DFT results

Crystal; Case; Theory; Remark; Result
Cl-covered Si(001)-2×1, strained by +3.0% in its plane; reaction H(g) + Cl* → HCl(g) (abstraction by a radical) at a surface Si atom, 2.51 nm² cell; transition-state theory on HSE06-D3(BJ)//r²SCAN+rVV10 with a CCSD(T) cluster correction; r2SCAN+rVV10 missed its lab check on barriers; "log10 of the reaction rate per free site in s⁻¹ from the gas at 1 Torr and 400 °C 2.2; log10 of the reaction rate per free site in s⁻¹ from the gas at 1 Torr and 600 °C 3.1; log10 of the reaction rate per free site in s⁻¹ from the gas at 1 Torr and 800 °C 3.7; log10 of the reaction rate per free site in s⁻¹ from the gas at 1 Torr and 1000 °C 4.1"
fluorinated β-Ga2O3(010), with 2.9 terminal F and 8.7 bridging F per nm²; etch step HF(g) → F (on 1 Ga) + H (on 1 O) (HF splitting its H-F bond, starting over Ga and O), 1.37 nm² slab model; transition-state theory on rev-vdW-DF2//r²SCAN+rVV10; "not checked against measurements; a higher saddle may lie on the way; the surface is metastable, as it has a lower form"; "log10 of the reaction rate per free site in s⁻¹ from the gas phase at 1 Torr and 600 °C 3.3; log10 of the rate constant in s⁻¹ for reaction from the adsorbed state at 25 °C -3.0; log10 of the rate constant in s⁻¹ for reaction from the adsorbed state at 250 °C 3.9; log10 of the rate constant in s⁻¹ for reaction from the adsorbed state at 600 °C 7.6"
clean Si(001)-(2×1) surface with a nearby Sb atom in the nearest equivalent top site without a bond to the reaction site; reaction PH3(g) → PH2* + H* (dissociative adsorption) at the two atoms of one dimer (bare Si and bare Si), lateral cell area of 2.36 nm²; transition-state theory on RPBE//r²SCAN+rVV10; r2SCAN+rVV10 missed its lab check on barriers; "log10 of the reaction rate per free site in s⁻¹ from the gas at 1 Torr and 600 °C 2.1; log10 of the reaction rate per free site in s⁻¹ from the gas at 1 Torr and 800 °C 2.2; log10 of the reaction rate per free site in s⁻¹ from the gas at 1 Torr and 1000 °C 2.3"
(101) surface of α-cristobalite SiO2 with 4.9 Q³ silanols per nm²; "reaction O-SiHCl2* + NH2 → O-SiCl2* + NH3 (hydrogen abstraction by a radical; following O-H* + SiHCl3 → O-SiHCl2* + HCl; the grafted Si is bonded to one O of the surface), lateral cell size 1.63 nm²"; transition-state theory on r²SCAN+rVV10; "not checked against measurements; depends by tenths of an eV on whether the radical is hydrogen-bonded; depends on whether the radical takes a hydrogen bond"; "log10 of the reaction rate per free site (s⁻¹) from the gas phase at 1 Torr and 100 °C 3.0; log10 of the reaction rate per free site (s⁻¹) from the gas phase at 1 Torr and 200 °C 3.2; log10 of the reaction rate per free site (s⁻¹) from the gas phase at 1 Torr and 300 °C 3.3; log10 of the reaction rate per free site (s⁻¹) from the gas phase at 1 Torr and 400 °C 3.4"
SiC (4H polytype, (0001) surface, one OH on every top Si); etch step (*C)3Si(OH) + HF(g) → (*C)2SiF(OH) + *CH (HF breaking the Si-C back bond), 0.98 nm² slab model; transition-state theory on RPBE//r²SCAN+rVV10; "r2SCAN+rVV10 missed its lab check on barriers; on the hexagonally stacked one of this polytype's two terraces"; "log10 of the reaction rate per free site in s⁻¹ from the gas phase at 1 Torr and 25 °C -60.2; log10 of the reaction rate per free site in s⁻¹ from the gas phase at 1 Torr and 250 °C -33.4; log10 of the reaction rate per free site in s⁻¹ from the gas phase at 1 Torr and 600 °C -19.1; log10 of the rate constant in s⁻¹ for reaction from the adsorbed state at 25 °C -52.2"
GaN(11-20) surface without adsorbates; "reaction NH3(g) → NH2* + H* (dissociative adsorption; NH2 goes to the Ga atom and H to the N atom) at two bonded surface atoms (bare Ga and bare N), lateral cell area of 1.14 nm²"; transition-state theory on RPBE//r²SCAN+rVV10; r2SCAN+rVV10 missed its lab check on barriers; "log10 of the reaction rate per free site in s⁻¹ from the gas at 1 Torr and 700 °C 1.3; log10 of the reaction rate per free site in s⁻¹ from the gas at 1 Torr and 900 °C 1.5; log10 of the reaction rate per free site in s⁻¹ from the gas at 1 Torr and 1100 °C 1.7; log10 of the rate constant in s⁻¹ from the adsorbed state at 700 °C 7.2; log10 of the rate constant in s⁻¹ from the adsorbed state at 900 °C 8.3; log10 of the rate constant in s⁻¹ from the adsorbed state at 1100 °C 9.0"
β-ZrF4 (100) facet; ligand transfer F* + CCl4 → Cl* + CFCl3, which hands Cl to a top Zr atom (originally bonded to 6 F), A = 1.54 nm² per surface cell; transition-state theory on r²SCAN+rVV10; this method missed its lab check on barriers; "log10 of the reaction rate per free site (s⁻¹) from the gas at 1 Torr and 150 °C 1.3; log10 of the reaction rate per free site (s⁻¹) from the gas at 1 Torr and 250 °C 1.3; log10 of the reaction rate per free site (s⁻¹) from the gas at 1 Torr and 350 °C 1.4; log10 of the rate constant (s⁻¹) from the adsorbed state at 150 °C 6.4; log10 of the rate constant (s⁻¹) from the adsorbed state at 250 °C 7.6; log10 of the rate constant (s⁻¹) from the adsorbed state at 350 °C 8.4"
H-terminated Ge(100)-(2×1) (one H per dimer atom); etch step (*Ge)2(*GeH)GeH + HCl(g) → (*Ge)(*GeH)GeHCl + *GeH (HCl breaking the Ge-Ge back bond), 1.28 nm² slab model; transition-state theory on r²SCAN+rVV10; "this method missed its lab check on barriers; a lower path may exist"; "log10 of the reaction rate per free site in s⁻¹ from the gas phase at 1 Torr and 25 °C -16.2; log10 of the reaction rate per free site in s⁻¹ from the gas phase at 1 Torr and 250 °C -7.9; log10 of the reaction rate per free site in s⁻¹ from the gas phase at 1 Torr and 600 °C -3.3; log10 of the rate constant in s⁻¹ for reaction from the adsorbed state at 25 °C -10.1; log10 of the rate constant in s⁻¹ for reaction from the adsorbed state at 250 °C -0.6"
F-terminated m-HfO2(-111) (18.3 F nm⁻²); ligand transfer F* + SiCl2(CH3)2 → Cl* + SiFCl(CH3)2, which hands Cl to a top Hf atom (originally bonded to 5 F and 3 O), A = 1.31 nm² per surface cell; transition-state theory on r²SCAN+rVV10; "this method missed its lab check on barriers; a lower path may exist; the starting site has a lower form; the surface is metastable, as it has a lower form"; "log10 of the reaction rate per free site (s⁻¹) from the gas at 1 Torr and 150 °C -10.5; log10 of the reaction rate per free site (s⁻¹) from the gas at 1 Torr and 250 °C -8.4; log10 of the reaction rate per free site (s⁻¹) from the gas at 1 Torr and 350 °C -7.0; log10 of the rate constant (s⁻¹) from the adsorbed state at 150 °C -4.8; log10 of the rate constant (s⁻¹) from the adsorbed state at 250 °C -1.6; log10 of the rate constant (s⁻¹) from the adsorbed state at 350 °C 0.5"
F-terminated α-Al2O3(0001) (15.3 F/nm²); ligand transfer F* + BBr3 → Br* + BFBr2, which hands Br to a top Al atom (originally bonded to 3 O and 3 F), A = 1.37 nm² per surface cell; transition-state theory on RPBE//r²SCAN+rVV10; "r2SCAN+rVV10 missed its lab check on barriers; a surface atom is also pulled from its site"; "log10 of the reaction rate per free site (s⁻¹) from the gas at 1 Torr and 150 °C -35.3; log10 of the reaction rate per free site (s⁻¹) from the gas at 1 Torr and 250 °C -28.3; log10 of the reaction rate per free site (s⁻¹) from the gas at 1 Torr and 350 °C -23.5"
otherwise hydrogen-covered silicon (001)-(2×1) surface; "reaction GeCl4(g) → GeCl3* + Cl* (dissociative adsorption; GeCl3 goes to the Ge atom and Cl to the Si atom) at the two atoms of one dimer (bare Si and bare Ge), lateral cell area of 2.36 nm²"; transition-state theory on HSE06-D3(BJ)//r²SCAN+rVV10 with a ωB97M-V cluster correction; r2SCAN+rVV10 missed its lab check on barriers; "log10 of the reaction rate per free site in s⁻¹ from the gas at 1 Torr and 400 °C 3.9; log10 of the reaction rate per free site in s⁻¹ from the gas at 1 Torr and 600 °C 3.4; log10 of the reaction rate per free site in s⁻¹ from the gas at 1 Torr and 800 °C 3.2; log10 of the reaction rate per free site in s⁻¹ from the gas at 1 Torr and 1000 °C 3.1; log10 of the rate constant in s⁻¹ from the adsorbed state at 400 °C 10.9; log10 of the rate constant in s⁻¹ from the adsorbed state at 600 °C 11.2"
β-Si3N4(0001) with 6.0 NH2 and 6.0 NH per nm²; etch step (*N)2(*NH)Si(NH2) + HF(g) → (*N)(*NH)SiF(NH2) + *NH (HF breaking the Si-N back bond (to *N), with a neighbouring group of the surface as the proton's relay), 1.50 nm² cell; transition-state theory on ωB97M-V//r²SCAN+rVV10; r2SCAN+rVV10 missed its lab check on barriers; "log10 of the reaction rate per free site (s⁻¹) from the gas at 1 Torr and 25 °C -21.6; log10 of the reaction rate per free site (s⁻¹) from the gas at 1 Torr and 250 °C -11.4; log10 of the reaction rate per free site (s⁻¹) from the gas at 1 Torr and 600 °C -5.9; log10 of the rate constant (s⁻¹) from the adsorbed state at 25 °C -21.5; log10 of the rate constant (s⁻¹) from the adsorbed state at 250 °C -7.0; log10 of the rate constant (s⁻¹) from the adsorbed state at 600 °C 0.8"
AlN(10-10), with one F on each top Al and one H on each top N; etch step *AlF + *NH + HCl(g) → *AlF-Cl + *NH-H (HCl splitting its H-Cl bond over AlF and NH), 0.93 nm² cell; transition-state theory on RPBE//r²SCAN+rVV10; not checked against measurements; "log10 of the reaction rate per free site in s⁻¹ from the gas phase at 1 Torr and 25 °C -40.5; log10 of the reaction rate per free site in s⁻¹ from the gas phase at 1 Torr and 250 °C -22.2; log10 of the reaction rate per free site in s⁻¹ from the gas phase at 1 Torr and 600 °C -12.5"
clean In0.5Ga0.5P(110); "reaction PH3(g) → PH2* + H* (dissociative adsorption; PH2 goes to the Ga atom and H to the P atom) at two bonded surface atoms (bare Ga and bare P), 1.36 nm² cell"; transition-state theory on rev-vdW-DF2//r²SCAN+rVV10; "r2SCAN+rVV10 missed its lab check on barriers; one random arrangement of the alloy"; "log10 of the reaction rate per free site in s⁻¹ from the gas at 1 Torr and 400 °C -1.1; log10 of the reaction rate per free site in s⁻¹ from the gas at 1 Torr and 550 °C -0.4; log10 of the reaction rate per free site in s⁻¹ from the gas at 1 Torr and 700 °C 0.1; log10 of the rate constant in s⁻¹ from the adsorbed state at 400 °C 4.4; log10 of the rate constant in s⁻¹ from the adsorbed state at 550 °C 5.8; log10 of the rate constant in s⁻¹ from the adsorbed state at 700 °C 6.8"
fivefold-coordinated site on the α-AlF3 (01-12) surface; ligand transfer F* + BBr3 → Br* + BFBr2, which hands Br to a top Al atom (originally bonded to 5 F), A = 1.92 nm² per surface cell; transition-state theory on r²SCAN+rVV10; "this method missed its lab check on barriers; a lower path may exist; the products lie above the transition state"; "log10 of the reaction rate per free site (s⁻¹) from the gas at 1 Torr and 350 °C 4.4; log10 of the rate constant (s⁻¹) from the adsorbed state at 150 °C 6.3; log10 of the rate constant (s⁻¹) from the adsorbed state at 250 °C 7.6; log10 of the rate constant (s⁻¹) from the adsorbed state at 350 °C 8.5"
GaAs(111)B-2×2 free of foreign adsorbates; reaction In(CH3)3(g) → In(CH3)2* + CH3* (dissociative adsorption) at two atoms of one trimer (bare As and bare As), lateral cell area of 1.66 nm²; transition-state theory on RPBE//r²SCAN+rVV10; r2SCAN+rVV10 missed its lab check on barriers; "log10 of the reaction rate per free site in s⁻¹ from the gas at 1 Torr and 400 °C -12.9; log10 of the reaction rate per free site in s⁻¹ from the gas at 1 Torr and 550 °C -10.4; log10 of the reaction rate per free site in s⁻¹ from the gas at 1 Torr and 700 °C -8.7"
clean (110)-oriented AlAs surface; "reaction SiH4(g) → SiH3* + H* (dissociative adsorption; SiH3 goes to the As atom and H to the Al atom) at two bonded surface atoms (bare Al and bare As), lateral cell size 1.36 nm²"; transition-state theory on rev-vdW-DF2//r²SCAN+rVV10; r2SCAN+rVV10 missed its lab check on barriers; "log10 of the reaction rate per free site (s⁻¹) from the gas phase at 1 Torr and 400 °C -1.1; log10 of the reaction rate per free site (s⁻¹) from the gas phase at 1 Torr and 550 °C -0.5; log10 of the reaction rate per free site (s⁻¹) from the gas phase at 1 Torr and 700 °C 0.0; log10 of the rate constant (s⁻¹) for reaction from the adsorbed state at 400 °C 5.6; log10 of the rate constant (s⁻¹) for reaction from the adsorbed state at 550 °C 6.6; log10 of the rate constant (s⁻¹) for reaction from the adsorbed state at 700 °C 7.3"